DFT results

Crystal; Symmetry; Functional; Average volume per atom [Å³/atom]
Mn2O6RuSb; #1; r²SCAN+U; 11.6